- monoclinic HfO2 (P21/c), La on Hf's site next to interstitial Cu: HSE06 (remark: the host may rearrange around La_Hf(+2)) pair binding energy for Fermi level at the host's own trapped hole's level (> 0 is attractive) -0.01 eV